Calculated properties

Re8Ge (No. 139) by GGA-PBEsol => bulk elastic modulus 314 GPa
TiZnCd2 (P4/mmm) by GGA-PBEsol => bulk elastic modulus 97 GPa
Al5Sb3Se3 (No. 25) by SevenNet-l3i5 (machine-learned potential) => bulk elastic modulus 32 GPa
InAl3NSb3 (No. 25) by GGA-PBEsol (remark: doubtful: the cells may differ in a second way, such as a distortion that only some of them made, so their differences needn't come from the stated change) => bulk elastic modulus 63 GPa
CdBi2 (No. 164) by GGA-PBEsol => bulk elastic modulus 44 GPa
Mg2HgZnS4 (No. 160) by PET-OMat-S (machine-learned potential) => bulk elastic modulus 56 GPa
Ti3Ru4Ni2Al3 (No. 164), P-3m1 order with 67% unlike pairs by PET-OMat-S (machine-learned potential) => bulk elastic modulus 194 GPa
Hf3W (No. 71) by GGA-PBEsol => bulk elastic modulus 133 GPa